Computed values

Compound, Space group, System, Theory, Result
MnO6Sr2U, "Fm-3m, No. 225", -, SevenNet-l3i5 (machine-learned potential), shear modulus (Hill average) 40.36 GPa; Young's modulus (Hill average) 106.8 GPa; elastic constant C11 152.6 GPa; elastic constant C12 74.77 GPa; elastic constant C44 41.36 GPa; Poisson's ratio (Hill average) 0.323
HfNbS3Te, "P3m1, No. 156", "uniaxial [1-100] strain of +1.5%, laterally clamped", DFT-HSE06, density of states within about 0.2 eV of the Fermi level 0.318 states/eV per atom